DFT results

Q: What does OFR2 give for ordered Cr₃Sn₀.₇₅Si₀.₂₅ (#202) (remark: doubtful: it includes the strain energy of another functional's geometry)?
A: The Cr₃Si–Cr₃Sn mixing energy (Pm3̄n endmembers as reference) is 1.974 meV/atom.

Q: What does PBEsol+D3 give for the Zn₂MgN₂ (101̄1) surface (#164) (d_slab = 5.1 Å)?
A: The VBM depth below vacuum is 3.6 eV.

Q: What does DFT (LDA) give for the ordered Ba₀.₅Ca₀.₅S (112̄0) surface (#194) (d_slab = 6.2 Å)?
A: The E_vac − E_CBM is 1.7 eV.

Task: estimate the DFT (r2SCAN) result for a neutral missing zirconium atom (VZr) in ZrUCsTe₅ (#51) (cell size N_atoms = 32).
Answer: DOS near EF (about ±0.4 eV) 0.508 states/eV per atom, spin polarization ratio near the Fermi energy 44.91 %, net spin magnetization integrated over the cell 7.271 μB and largest on-site spin moment 2.181 μB